Formula  Case  Functional  Remark  ε(0/-1) − E_VBM, Ge [eV]
interstitial H near the GeO2/Ge(001) interface  5.0 Å from interface 1 in a-GeO2, bonded to 1 O for q = +1 and to 1 O for q = -1  TASK  one site in one model; a metastable level in HSE06; includes a wider rearrangement of the stack; the H stays a proton, with its electrons on the stack's own atoms; not converged with the cell's size; the same calculation in HSE06 missed its lab check  0.12
Ge vacancy defect near the (001) Ge/HfO2 interface  in Ge, 7.5 Å from interface 1 (upper Ge(001) face in contact with HfO2), site coordinated by 4 Ge  r²SCAN  one site in one model; a nearby site is lower; a lower state of another sort isn't counted; not converged with the cell's size; the same calculation in HSE06 missed its lab check  0.00